Calculated properties

Compound; Space group; System; Functional; N(E) within ~0.4 eV of E_F [states/eV per atom]
CaLa9Y2; P4/mmm; neutral La vacancy (site 4 of 4), 24-atom cell; r²SCAN; 1.452